Computed values

Within r2SCAN, Fe5Co2Rh (space group I4/mmm) is found to have an orbital moment of the most magnetic element of 0.055 μB, an energy of mixing from Fe5Rh3 and Fe5Co3 in the Im-3m structure of 18.62 meV/atom, a Poisson's ratio (Hill average) of 0.270, a longitudinal speed of sound in a polycrystal of 6.398 km/s, a transverse speed of sound in a polycrystal of 3.591 km/s and an elastic Debye temperature of 519.4 K. Within GW (G₀W₀@HSE06), the point defect N_P (site 3 of 3) in ordered In₀.₆Al₀.₄P₀.₆Sb₀.₄ (space group No. 8) (1/9 substitution) is found to have a theoretical widest gap near the Fermi level of 0.728 eV and a theoretical gap between filled and empty levels of 0.728 eV. Within PBEsol, KInI₃ (space group No. 146) is found to have a volume of 43 Å³ per atom. Within N12, a neutral He interstitial in Fe2AlGe (space group Pm-3m) (32-atom cell, from the pure elements) (remark: doubtful: it includes the strain energy of another functional's geometry) is found to have a formation energy of 4.7 eV. The (010) surface plane of GdSi (space group No. 62) (thickness t = 3.8 Å) was studied in r2SCAN, where its density of states within about 0.2 eV of the Fermi level equals 0.518 states/eV per atom, its spin polarisation near the Fermi level equals 29.90 % and its largest spin moment on one atom equals 7.121 μB. Within PET-OMat-S (machine-learned potential), the (110) surface plane of Hf₅Ru₄Co (space group No. 123) (thickness t = 6.8 Å) is found to have a surface energy of 2.1 J/m². Within PET-OMAD-S (machine-learned potential), the point defect Nᵢ (q = 0) in MgZn2-type Na₂Ba (36-atom supercell, Ba-rich conditions) is found to have a formation energy of -0.3 eV. Within r2SCAN, the point defect v_Pt (q = 0) in Rh₂Pt (space group No. 164) (27-atom supercell, Pt-rich conditions) is found to have a formation energy of 1.2 eV.